First-principles data

formula  space group  system  method  remark  local spin population from Voronoi analysis [electrons]
Si  -  C–S defect pair (C_i–S_Si), charge +1, spin 1/2, about Cs symmetry, nucleus: Si with 1 C at 1.89 Å and 3 Si at 2.35 to 2.43 Å, 1.89 Å from the atom with the most spin  r²SCAN on HSE06 geometries  -  0.005
4H-SiC  -  O dopant on a C site (O_C), 4H polytype, charge +1, spin 1/2, on the hexagonal site of C, about Cs symmetry, nucleus: Si with 4 C at 1.88 to 1.89 Å, 3.09 Å from the atom with the most spin, mean of 2 alike  DD-PBE0 on HSE06 geometries  -  0.012
monoclinic HfO2  P21/c  Si–N defect pair (Si_Hf–N_O), charge +2, spin 1/2, on the O site with 3 Hf at a mean 2.08 Å, about C1 symmetry, nucleus: Hf with 7 O at 2.03 to 2.28 Å, 4.37 Å from the atom with the most spin  PBEsol on HSE06 geometries  -  0.004
quartz (SiO2)  P3221  F–Al defect pair (F_O–Al_Si), charge -1, spin 1/2, about C1 symmetry, nucleus: F with 1 Al at 1.76 Å, part of the defect, 2.08 Å from the atom with the most spin  PBEsol on HSE06 geometries  this charge is never the stable one  0.142